ZrCoNi5Si6 in Cmm2 was studied in LAK (remark: doubtful: the average over energy may be far from the value at the Fermi level itself, and can even change the other way), where its DOS within ~0.4 eV of EF equals 0.563 states/eV per atom.

Within SG4, a P dopant on an As site (P_As) (site 2 of 2) in La6GeAs3S2 in P-1, triclinic (1 in every 9 substituted) is found to have a DOS within ~0.4 eV of EF of 0.304 states/eV per atom.

Ga3Pt3Mg in R-3, rhombohedral was studied in r²SCAN+SOC, where its DOS within ~0.4 eV of EF equals 0.244 states/eV per atom.

Within AM05, Cu4Y3Si4 in C2/m, monoclinic is found to have a DOS within ~0.4 eV of EF of 0.245 states/eV per atom.

Ga substituting for Sn (site 1 of 2) in Sn6AsTe3S2 in C2/m (1 in 18) was studied in HSE, where its DOS within ~0.4 eV of EF equals 0.290 states/eV per atom.

Within v2-sregTM, W in Pm-3n is found to have a DOS within ~0.4 eV of EF of 0.390 states/eV per atom.

Y3Ru2Al9 in Immm was studied in GGA-PBEsol, where its DOS within ~0.4 eV of EF equals 0.408 states/eV per atom.

Within GGA-PBEsol, the neutral B interstitial (B_i) in Mo3Nb2 in R-3m, rhombohedral (35-atom host supercell) is found to have a DOS within ~0.4 eV of EF of 0.565 states/eV per atom.

Within HSE, an As dopant on a Si site (As_Si) (11-fold site) in Ni2Si in P-62m, hexagonal (1 in every 9 substituted) (remark: doubtful: the cell isn't fully relaxed) is found to have a DOS within ~0.4 eV of EF of 0.152 states/eV per atom.

Within r²SCAN+rVV10, a neutral S-on-Mo antisite defect (S_Mo) (site 1 of 2) in SnMo2WS8 in P3m1, trigonal (36-atom host supercell) is found to have a DOS within ~0.4 eV of EF of 0.110 states/eV per atom.

A Cu dopant on a Co site (Cu_Co) in In5Co in I4/mcm, tetragonal (1 in every 4 substituted) was studied in LDA, where its DOS within ~0.4 eV of EF equals 0.469 states/eV per atom.

Ru5Mo3 in P-6m2, hexagonal was studied in r²SCAN+rVV10, where its DOS within ~0.4 eV of EF equals 0.902 states/eV per atom.